DFT results

CrCd12As23 (space group P1, no. 1)
functional: r2SCAN+rVV10
enthalpy of formation: -0.06 eV/atom

Ni2Si3 (space group P6_3/mmc, no. 194), (10-13) surface
functional: BEEF-vdW, on RPBE's structures
ΔE_ads of H* (DFT, BEEF-vdW): -0.45 eV
ΔE_ads of S* (DFT, BEEF-vdW): -1.38 eV
hydrogen adsorption energy minus sulfur adsorption energy with the BEEF-vdW functional: 0.93 eV

ordered Hf0.75Zr0.25O2 (space group I-42m, no. 121)
functional: r2SCAN
D_calc: 9.37 g/cm³
formation energy ΔEcp relative to the most competing phases: 43 meV per atom
cohesive energy per atom: 7.70 eV/atom

Cs12Pb11SiBr24Cl12 (space group P1)
functional: r2SCAN
G-modulus: 7 GPa
E: 18 GPa

LaYTi2O6 (space group Pmc2_1, no. 26), (010) surface
functional: r2SCAN+U
adsorption energy E_ads of CO on a surface metal or metalloid cation: -1.25 eV

Ba3Ti2O7 (space group Fmm2)
functional: derived from HSE06, and from the study of self-trapping (r2SCAN, with the carrier's self-interaction removed), with any spin-orbit correction
computed bandgap with any SOC correction, minus the depth of the electron polaron level: 2.88 eV

Sr2RhCu (space group R3m, no. 160)
functional: r2SCAN+rVV10
enthalpy of formation: -0.18 eV/atom

3C-SiC (space group F-43m, no. 216)
functional: an optimally tuned hybrid (PBE-based)
offset of the lowest direct gap above the band gap, calculated with the optimally tuned hybrid: 3.48 eV
short-range HFX fraction αSR (tuned): 24.1 %
spread of the Wannier function used for tuning: 2.04 Å²

Ag24S8BrF7 (space group R3, no. 146)
functional: r2SCAN
magnetic moment: 0.00 μB/atom

L12 Cu3Al, (111) surface
functional: r2SCAN
work function: 4.86 eV

ZnBeS2 (space group R3m), N on S's site
functional: the study of a defect (r2SCAN, against HSE06's band edges, with one trapped carrier's self-interaction removed)
defect formation energy at mid-gap under the most favorable growth conditions: 1.09 eV
defect formation energy E_f (most stable site, EF at mid-gap, growth conditions favoring the defect): 1.09 eV

ordered Hf0.2Zr0.8N (space group I4/m, no. 87), (001) surface
functional: r2SCAN
E_surf: 1.59 J/m²